DFT results

Formula, Symmetry, Case, Method, Remark, Result
AlAs, -, "point defect O_As, net charge -1 e", r2SCAN, such values missed their lab check, "As 3d binding energy shift from the defect-free crystal in the initial-state approximation, for one atom 3.4 Å from the defect centre (lower value of 2 site types at this distance) -0.51 eV; initial-state As 3d core-level binding energy shift relative to the pristine crystal, averaged over 2 atoms at 3.4 Å from the defect center (higher value of 2 inequivalent site types at that distance) -0.34 eV; initial-state As 3d BE shift vs. the perfect crystal (avg. of 2 atoms, 3.7 Å from defect center) -0.19 eV; initial-state As 3d BE shift vs. the perfect crystal (avg. of 2 atoms, 3.9 Å from defect center) -0.15 eV; initial-state As 3d BE shift vs. the perfect crystal (avg. of 2 atoms, 4.2 Å from defect center) -0.43 eV; initial-state As 3d BE shift vs. the perfect crystal (avg. of 2 atoms, 4.9 Å from defect center) -0.45 eV"
CuAu-I ordered InGaAs2, P-4m2, "Cu on Ga's site, In and Ga in alternate (001) planes (the real alloy is mostly random), charge -2", r2SCAN, such values missed their lab check; one k-point can split like atoms by about 0.3 eV, "initial-state As 3d BE shift vs. the perfect crystal (avg. of 4 atoms, 2.4 Å from defect center) -0.80 eV"
GaAs, -, "point defect W_i, net charge 0 e", r2SCAN, such values missed their lab check; one k-point can split like atoms by about 0.3 eV, "initial-state As 3d BE shift vs. the perfect crystal (avg. of 6 atoms, 2.9 Å from defect center) 0.00 eV; initial-state As 3d BE shift vs. the perfect crystal (avg. of 4 atoms, 5.0 Å from defect center) 0.10 eV"